Computed values

[r2SCAN meta-GGA] Hg2Be9Te9 (space group P3m1): magnetic moment = 0.00 μB per atom
[r2SCAN meta-GGA] Ca2CdBi2 (space group Pm): magnetic moment = 0.00 μB per atom
[r²SCAN+U] TiVO4 (space group Pc): magnetic moment = 0.17 μB per atom
[r2SCAN meta-GGA] ScTi3Mo3 (space group R-3): magnetic moment = 0.00 μB per atom
[r²SCAN+rVV10] MgAlNOF6 (space group Ima2): magnetic moment = 0.00 μB per atom
[r²SCAN+rVV10] glaserite-type K3NaMo2O8 (space group P-3m1): magnetic moment = 0.00 μB per atom
[r2SCAN meta-GGA] Ni2MnS3 (space group R-3c): magnetic moment = 0.00 μB per atom
[r2SCAN meta-GGA] Ti3Po2O10 (space group P1): magnetic moment = 0.00 μB per atom
[r2SCAN meta-GGA] CdZnGe2AsP3 (space group P1): magnetic moment = 0.00 μB per atom
[r2SCAN meta-GGA] ScVB4 (space group P6/mmm): magnetic moment = 0.00 μB per atom
[r2SCAN meta-GGA] Na2LiCa3Mg3Sb2PTe3 (space group P31m): magnetic moment = 0.00 μB per atom
[r2SCAN meta-GGA] Ta6B5S6 (space group P31m): magnetic moment = 0.00 μB per atom